Within DFT (r2SCAN), K2PdSb2 in Cmcm is found to have a crystallographic density D<sub>x</sub> of 4.52 g cm⁻³, an E<sub>hull</sub> (compound itself excluded from the hull) of 133 meV/atom, an E<sub>coh</sub> of 2.64 eV per atom and an electronic DOS g(E<sub>F</sub>) of 0.44 per eV per atom. Within HSE06+D3, Pt<sub>2</sub>IBr<sub>7</sub> in P1, triclinic is found to have a crystallographic density D<sub>x</sub> of 6.82 g cm⁻³ and an E<sub>hull</sub> (compound itself excluded from the hull) of 143 meV/atom. Within DFT (r2SCAN), AlCoSr<sub>2</sub>O<sub>5</sub> in Cc, monoclinic is found to have a crystallographic density D<sub>x</sub> of 4.82 g cm⁻³ and an E<sub>coh</sub> of 5.58 eV per atom. Within DFT (r2SCAN), GaBaAg<sub>2</sub>Te<sub>4</sub> in I-42m, tetragonal is found to have a crystallographic density D<sub>x</sub> of 6.07 g cm⁻³, an E<sub>hull</sub> (compound itself excluded from the hull) of 41 meV/atom, an E<sub>coh</sub> of 3.15 eV per atom and an electronic DOS g(E<sub>F</sub>) of 0.44 per eV per atom.